Calculated properties

derived from the RPA on formation and cohesion (on PBEsol's orbitals) gives YPb (I4$_{1}$/amd) a compound E$_{f}$ per Pb atom (RPA) of -1.28 eV.